bare Si(100), with buckled dimers (p(2×2)), Cl atom (bonded to Si of the surface) of reacted SiCl2 (split into ClSi (on Si) and Cl (on Si)), coverage 0.85 per nm²; r²SCAN on r²SCAN+rVV10 geometries (remark: other products may be lower); Bader effective charge of chlorine in the ground state: -0.76 e; atoms-in-molecules (AIM) charge on Cl with the core vacancy present and its charge counted: -0.03 e; Bader electrons gained by the adsorbate upon core-hole creation (overestimates the charge transfer): 0.21
bare Ru(0001), Cl atom (bonded to 3 Ru of the surface; one of 2 alike) of reacted InCl3 (split into ClIn (on Ru) and 2 × Cl (on Ru)), coverage 0.99 per nm²; r²SCAN on r²SCAN+rVV10 geometries (remark: other products may be lower); Bader effective charge of chlorine in the ground state: -0.46 e; atoms-in-molecules (AIM) charge on Cl with the core vacancy present and its charge counted: -0.03 e; Bader electrons gained by the adsorbate upon core-hole creation (overestimates the charge transfer): 0.62
α-cristobalite SiO2(101) with 4.9 single silanols per nm², Cl atom (in C2H5Cl3Mo; bonded to Mo; accepting an H bond from O) of the adsorbed product of the step O-MoCl4* + BEt3 → O-MoEtCl3* + BEt2Cl (earlier: MoCl5 binds at O-H and loses Cl as HCl), coverage 0.61 per nm²; r²SCAN on r²SCAN+rVV10 geometries (remark: the product may have lower forms); Bader effective charge of chlorine in the ground state: -0.51 e; atoms-in-molecules (AIM) charge on Cl with the core vacancy present and its charge counted: 0.09 e; Bader electrons gained by the adsorbate upon core-hole creation (overestimates the charge transfer): 0.16
bare (111)-oriented copper surface, Cl atom (in C3H7Cl2Si; bonded to Si) of reacted Si(nPr)Cl3 (split into C3H7Cl2Si (on Cu) and Cl (on Cu)), coverage 1.14 per nm²; r²SCAN on r²SCAN+rVV10 geometries (remark: other products may be lower); Bader effective charge of chlorine in the ground state: -0.74 e; atoms-in-molecules (AIM) charge on Cl with the core vacancy present and its charge counted: -0.07 e; Bader electrons gained by the adsorbate upon core-hole creation (overestimates the charge transfer): 0.60